Computed values

MnAl2O4 spinel, Fe_Mn center, substituted fraction x = 1/8
functional: DFT (PBE)
substitution energy E_sub: 1.25 eV

MoS2, As_S center in a sheet, substituted fraction x = 1/24
functional: DFT (PBEsol)
substitution energy E_sub: 2.18 eV

wurtzite InN in P63mc, O substituting for N, 1 in 18
functional: MACE-MPA-0 (machine-learned potential)
substitution energy E_sub: -2.74 eV

α-CuInSe2, Cd_In center, substituted fraction x = 1/8
functional: WC
remark: doubtful: it includes the strain energy of another functional's geometry
substitution energy E_sub: 0.31 eV

Al4HfZrC5 in #160, P_C center (site 4 of 5), substituted fraction x = 1/15
functional: DFT (PBEsol)
substitution energy E_sub: 0.05 eV

C15b ZrNi5, Ti_Zr center, substituted fraction x = 1/4
functional: DFT (PBE)
substitution energy E_sub: 0.63 eV

β-MoGe2 in #139, W_Mo center, biaxial ε∥ = +1% on (001), doping level 1/9
functional: optB88-vdW
remark: doubtful: it includes the strain energy of another functional's geometry
substitution energy E_sub: 0.62 eV

CuPt-ordered In2PAs in R3m, Pb substituting for In (next to 3 As and 1 P), 1 in 14
functional: DFT (PBE)
remark: doubtful
substitution energy E_sub: 0.99 eV

W2MoSi6 in #71, As_Si center (next to 1 Mo, 5 Si and 4 W), substituted fraction x = 1/18
functional: AM05
remark: doubtful: it includes the strain energy of another functional's geometry
substitution energy E_sub: 1.33 eV

PdNi in #187, Au_Ni center, substituted fraction x = 1/18
functional: DFT (PBEsol)
substitution energy E_sub: -0.08 eV

α-Pt2Si, Fe_Pt center, substituted fraction x = 1/16
functional: PET-OMat-S (machine-learned potential)
substitution energy E_sub: 0.69 eV

ScInN2 in #10, C_N center (site 3 of 4), substituted fraction x = 1/12
functional: SevenNet-0 (machine-learned potential)
substitution energy E_sub: 2.07 eV

Ga3PAsSb in #156, Sn_Sb center, substituted fraction x = 1/4
functional: PET-OMat-S (machine-learned potential)
substitution energy E_sub: 0.52 eV

Ti2Pt2AlP in #160, Ir_Pt center (next to 1 Al, 3 P and 4 Ti), substituted fraction x = 1/8
functional: r2SCAN meta-GGA
substitution energy E_sub: 0.32 eV

Ga3AlSb2As2 in #115, Zn_Al center, substituted fraction x = 1/4
functional: DFT (PBEsol)
substitution energy E_sub: 0.40 eV

Mo4Se4TeS3 in #8, As_Se center (site 1 of 4), substituted fraction x = 1/8
functional: PET-OMat-S+D3(BJ) (machine-learned potential)
substitution energy E_sub: 1.09 eV

Sn3S5Se in #156, As_Se center, substituted fraction x = 1/4
functional: PET-OMAD-S+D3(BJ) (machine-learned potential)
substitution energy E_sub: 1.53 eV

MnZn2Te3 in #8, Bi_Te center (next to 2 Mn and 2 Zn), substituted fraction x = 1/18
functional: r2SCAN meta-GGA
remark: doubtful: it includes the strain energy of another functional's geometry
substitution energy E_sub: 2.27 eV

α-AuSe, Br_Se center (site 1 of 2), substituted fraction x = 1/12
functional: r²SCAN+D3(BJ)
substitution energy E_sub: 0.30 eV

NbMoSSe3 in P3m1, Br substituting for Se (site 1 of 3), 1 in 12
functional: PBE+D3(BJ)
substitution energy E_sub: 0.25 eV

Ta2O5 in #65, Mo_Ta center, substituted fraction x = 1/8
functional: DFT (PBEsol)
remark: doubtful: it includes the strain energy of another functional's geometry
substitution energy E_sub: 3.66 eV

Ba2HfTaO6 in P4/mmm, P substituting for O (next to 1 Hf and 1 Ta), 1 in 18
functional: SevenNet-0 (machine-learned potential)
substitution energy E_sub: 5.63 eV

Hf4C3N in #166, S_C center (site 2 of 2), substituted fraction x = 1/12
functional: DFT (PBEsol)
remark: doubtful: it includes the strain energy of another functional's geometry
substitution energy E_sub: -0.07 eV

MgCd2ZnTe4 in Amm2, Sb substituting for Te (next to 2 Cd, 1 Mg and 1 Zn), 1 in 16
functional: r²SCAN+D3(BJ)
remark: doubtful: it includes the strain energy of another functional's geometry
substitution energy E_sub: 2.00 eV